First-principles data

* diffusion of the pair of substitutional S and a vacancy on Al sites along the Σ3 (111)[1-10] symmetric tilt grain boundary in CsCl-type IrAl: GGA-PBEsol (remark: not checked against measurements) segregation energy from the same defect in bulk IrAl (negative if bound) 0.20 eV